[PET-OMat-S+D3(BJ) (machine-learned potential)] AlAsO4 in #65: GH = 142.1 GPa, Hill-averaged Young's modulus = 350.1 GPa, energy difference ΔE with respect to the I-4 phase = -65.30 meV/atom, VRH Poisson's ratio = 0.231, isotropic aggregate VP = 9.003 km s⁻¹, transverse acoustic velocity vT in polycrystalline form = 5.322 km s⁻¹